First-principles data

Within HSEsol, Ag₄In (R-3m, no. 166) (remark: doubtful) is found to have a N(E) within ~0.2 eV of EF of 0.233 states/eV per atom.